DFT results

According to BLYP, the (11-20) surface of TiCo2Al2 [R3m] (8.2 Å film) (remark: doubtful: the cells may differ in a second way, such as a distortion that only some of them made, so their differences needn't come from the stated change) has a magnetic moment per atom of 0.12 μB/atom.
According to HSE, Rh4CoNi5 intermetallic [C2/m] has a magnetic moment per atom of 1.13 μB/atom.
According to r²SCAN, the (100) surface of MnGe4Se5 [I4] (8.7 Å thick film) has a magnetic moment per atom of 0.50 μB/atom.
According to r²SCAN, a (100) film of Mn2Hg5 (about 10 Å thick, with Cd for the outermost Hg) has a magnetic moment per atom of 1.20 μB/atom.
At the r²SCAN level, the (110) surface of FePt4Pd intermetallic [P4/mmm] (7.7 Å thick film) shows a magnetic moment per atom of 0.78 μB/atom.
According to r²SCAN, the (100) surface of Ti3Au4 [I4/mmm] (5.0 Å film) (remark: doubtful) has a magnetic moment per atom of 0.51 μB/atom.
According to GGA-PBEsol, Ce4Cu4O4Te3S [I4mm] has a magnetic moment per atom of 0.25 μB/atom.
According to MVS, a 2D sheet of plutonium(III) iodide [Cmcm] (2-layer) has a magnetic moment per atom of 1.25 μB/atom.
According to HSE, CsAgRuBr5Cl [P1] has a magnetic moment per atom of 0.22 μB/atom.
At the HISS level, the (11-20) surface of LiCrSe2 [R-3m] (11.0 Å film) shows a magnetic moment per atom of 0.75 μB/atom.
At the BEEF-vdW level, a (10-10) film of Mg6MnGa2 (about 14 Å thick (on the ordered crystal's own axes)) (remark: not the ground state) shows a magnetic moment per atom of 0.36 μB/atom.
At the LDA level, the (110) surface of ZrCo2Al [Fm-3m] (6.4 Å film) shows a magnetic moment per atom of 0.00 μB/atom.